First-principles data

Calculations on ordered K0.75Rb1.25PdSSe (P1) with DFT-HSE06 (remark: doubtful: it includes the strain energy of another functional's geometry) yield an alloy formation enthalpy from the Cm parent compounds Rb2PdSSe and K2PdSSe of 2.461 meV/atom.

Calculations on NiSe2 (nickel diselenide) (I4_1/amd) with DFT-HSE06 yield a D(E) averaged from about 0.4 eV below to about 0.4 eV above EF of 0.259 states/eV per atom.